DFT results

r²SCAN with HSE06 band edges gives O on the As site in chalcopyrite SnBeAs₂ a transition level above valence band (+1/0) of 0.03 eV, a transition level below conduction band (+1/0) of 1.31 eV, a transition level above valence band (0/-1) of 0.09 eV, a transition level below conduction band (0/-1) of 1.24 eV, a transition level above valence band (-1/-2) of 0.98 eV and a transition level below conduction band (-1/-2) of 0.35 eV.
hybrid DFT (HSE06) predicts that C on the O site in Ag₂SiO₃ (silver metasilicate) (P2₁2₁2₁) (Wyckoff position 4a (0.2, 0.65, 0.71)) has a transition level above valence band (+1/0) of 0.36 eV, a transition level below conduction band (+1/0) of 1.66 eV, a transition level above valence band (0/-1) of 1.56 eV and a transition level below conduction band (0/-1) of 0.46 eV.
r²SCAN+rVV10 with HSE06 band edges gives a Sc interstitial in ScYSe₃ (C2/m) (remark: further charges may be stable) a transition level above valence band (+3/+2) of 1.26 eV and a transition level below conduction band (+3/+2) of 0.18 eV.
DFT (r2SCAN) predicts that the H interstitial next to the H interstitial in diamond (carbon) (remark: at or just beyond a band edge in HSE06) has a transition level above valence band (+2/0) of -0.45 eV.
hybrid DFT (HSE06) predicts that a Zn-on-Te antisite defect in BeZn₃Te₄ (P4̄3m) has a transition level above valence band (+2/+1) of 0.76 eV, a transition level below conduction band (+2/+1) of 2.01 eV, a transition level above valence band (+1/0) of 0.94 eV, a transition level below conduction band (+1/0) of 1.83 eV, a transition level above valence band (0/-1) of 1.50 eV and a transition level below conduction band (0/-1) of 1.27 eV.
DD-RSH-CAM gives S on P's site in BaGe2P2 (P42mc) a transition level above valence band (+1/0) of 1.21 eV and a transition level below conduction band (+1/0) of 0.01 eV.
r²SCAN with HSE06 band edges predicts that F on the O site in beta-tin(II) tetraborate (Wyckoff position 2a (0, 0.77, 0.34)) has a transition level above valence band (+1/0) of 4.15 eV and a transition level below conduction band (+1/0) of 0.64 eV.
DD-RSH-CAM gives an O-site vacancy in La₂As₄O₉ (P1̄) (Wyckoff position 2i (0.15, 0.6, 0.64)) (remark: further charges may be stable) a transition level above valence band (+2/0) of 3.07 eV, a transition level below conduction band (+2/0) of 2.80 eV, a transition level above valence band (0/-1) of 4.42 eV, a transition level below conduction band (0/-1) of 1.45 eV, a transition level above valence band (-1/-2) of 4.74 eV and a transition level below conduction band (-1/-2) of 1.13 eV.